DFT-HSE06 gives a Si dopant on a Sn site (Si_Sn) in wurtz-stannite Ag2CdSnS4 (substituted fraction x = 1/4) a calculated widest band gap in the vicinity of the Fermi level of 1.640 eV and a calculated E_LUMO − E_HOMO of 1.640 eV.

HSEsol predicts that Ni4Au3In2 (C2/m) has a mean atomic volume of 14.3 Å³/atom.

PET-MAD-S 1.6 (machine-learned potential) gives the (11-20) surface plane of InAlPSb (P3m1) (4.2 Å thin film) a surface energy γ of 0.49 J m-2.

r²SCAN+D3(BJ) predicts that a free-standing 2D crystal of Mg2NiBr6 (C2/m) (2 monolayers) has an electron affinity of 4.95 eV.

PET-MAD-S 1.6 (machine-learned potential) predicts that Li2RaGeSe4 (I-42m) has an elastic stiffness constant C44 of 17.08 GPa, a Poisson's ratio (Voigt–Reuss–Hill average) of 0.328, a polycrystalline longitudinal sound velocity of 3.569 km/s, a polycrystalline transverse sound velocity of 1.804 km/s and an elastic Debye temperature θD of 199.7 K.

DFT-r2SCAN predicts that Au substituting for Cu in stannite Cu2CdSnS4 (I-42m) (1 in 8) has a substitutional energy of 0.90 eV.

DFT-r2SCAN predicts that a Ga dopant on a Ge site (Ga_Ge) (site 1 of 2) in SrMgRh2Ge2 (P4mm) (substituted fraction x = 1/8) has a substitutional energy of 0.00 eV.

DFT-PBEsol gives a N dopant on an O site (N_O) (site 2 of 3) in RbSO2H (C2/m) (substituted fraction x = 1/16) a net spin magnetisation per cell of 1 Bohr magnetons and a maximum local spin moment of 0.390 Bohr magnetons.

DD-r²SCANH predicts that Zn2NI (Pnma) has a calculated widest band gap in the vicinity of the Fermi level of 3.333 eV and a calculated E_LUMO − E_HOMO of 3.333 eV.

r²SCAN+D3(BJ)-ATM gives a neutral Cu vacancy defect (Vac_Cu) in YCuSi (P63/mmc) (24-atom supercell, referenced to the pure elements) a defect formation enthalpy ΔHf of 1.34 eV.

PBEsol+D3(BJ) gives a neutral Sr vacancy defect (Vac_Sr) in Sr2Ag4ZnAl3 (P-4m2) (40-site supercell) a DOS near EF (about ±0.4 eV) of 0.546 states/eV per atom.

PET-MAD-S 1.6 (machine-learned potential) gives a neutral Ag vacancy (site 1 of 2) in Ag2SnSbTe4 (P2/m) (32-atom cell, from the pure elements) a defect formation enthalpy ΔHf of 0.12 eV.